Crystal; Case; Method; Result
Lu-substituted m-phase ZrO2 (P21/c) with a Lu cation fraction of 6.25% and a compensating O-vacancy fraction of 1.56%; clamped to the polar phase's (111) plane at +2% biaxial strain, in its own lowest orientation, one quasi-random Zr30Lu2O63 cell; r2SCAN+rVV10; "mean BEC of Lu 3.87 e; mean BEC of Zr 5.29 e; mean BEC of O -2.64 e"
tetragonal P42/nmc HfO2 with Lu and Nb substituting 12.5% and 12.5% of the cations, respectively; stress-free, one quasi-random Hf24Lu4Nb4O64 cell; r2SCAN+rVV10; "mean BEC of Lu 3.98 e; mean BEC of Hf 5.31 e; mean BEC of Nb 5.94 e; mean BEC of O -2.61 e"
Lu/Ta co-substituted ZrO2 (monoclinic, P21/c) with cation fractions of 6.25% and 6.25%, respectively; stress-free, one quasi-random Zr28Lu2Ta2O64 cell; r2SCAN+rVV10; "mean BEC of Lu 3.89 e; mean BEC of Zr 5.31 e; mean BEC of Ta 6.32 e; mean BEC of O -2.64 e"
tetragonal (P42/nmc) phase of HfO2 doped with Lu on 6.25% of cation sites, with 1.56% of the O sites vacant for charge compensation; stress-free, one quasi-random Hf30Lu2O63 cell; r2SCAN+rVV10; "mean BEC of Lu 3.93 e; mean BEC of Hf 5.25 e; mean BEC of O -2.63 e"